Calculated properties

HISS predicts that the (001) surface of thallium nickelate in Pnma (5.2-Å-thick slab) has a largest single-site spin moment (m_max) of 0.975 μB.

HSE06 gives an Au substitutional on Zn in Ni3O8SbZn2 in R-3m (1-in-4 replacement) (remark: not the ground state) a D(E) averaged from about 0.4 eV below to about 0.4 eV above EF of 0.125 states/eV per atom, an electron spin polarization in an energy window around EF of 100 %, a total spin magnetic moment of the cell of 9 μB and a largest single-site spin moment (m_max) of 1.573 μB.

LDA predicts that the (100) surface of CaMgGe in Pnma (18.5 Å film) (remark: doubtful: it includes the strain energy of another functional's geometry) has a surface energy per unit area of 1.06 J/m².

BEEF-vdW predicts that a neutral Al vacancy defect in Al2Ga3N6Sc in P-4m2 (pure-element reservoirs, 48-atom supercell) (remark: doubtful: it includes the strain energy of another functional's geometry) has an energy of formation of 8.50 eV.

r²SCAN predicts that As4BeMgSn2 in I-4 has a ΔEf of -0.32 eV/atom.

HSE06 gives the (100) surface of γ-TeO2 in P212121 (8.6 Å film) an E_vac − E_VBM of 7.41 eV.

PBEsol predicts that CuGa2PtSr in P4/nmm has a D(E) averaged from about 0.4 eV below to about 0.4 eV above EF of 0.465 states/eV per atom.

PBEsol gives the (010) surface of AsCs2Tl in P2_1/m (7.5-Å-thick slab) an E_vac − E_VBM of 2.54 eV.